DFT results

crystal	system	method	remark	area-normalised count of contacts from film oxygen to electrode molybdenum [per nm²]	smallest interatomic separation between film-side O and electrode-side Mo [angstrom]	mean contact distance d(O_film–Mo_electrode) [angstrom]	area-normalised count of contacts from film hafnium to electrode molybdenum [per nm²]	smallest interatomic separation between film-side Hf and electrode-side Mo [angstrom]	mean contact distance d(Hf_film–Mo_electrode) [angstrom]
zero-bias MIM junction of FE HfO2(001) (Pca2_1) with Mo(110) on both sides	8 cation planes thick, bcc Mo strained to fit the film, abrupt single-domain model, polarization counted from cubic fluorite, with 1/2 O removed and 1/2 N added for each outermost cation at its top interface, polarized toward the top interface, at the interface that the polarization points away from	r2SCAN+rVV10	not checked against measurements	19.1	2.07	2.19	28.0	2.91	3.42
zero-bias MIM junction of FE Hf0.5Zr0.5O2(001) (Pca2_1) with Mo(110) on both sides	8 cation planes thick, ordered alloy, bcc Mo strained to fit the film, abrupt single-domain model, polarization counted from cubic fluorite, with Zr in place of all the outermost cations at its top interface, polarized away from the top interface, at the interface that the polarization points toward	r2SCAN+rVV10	not checked against measurements; the film reconstructed here	11.4	2.10	2.17	13.9	2.79	3.28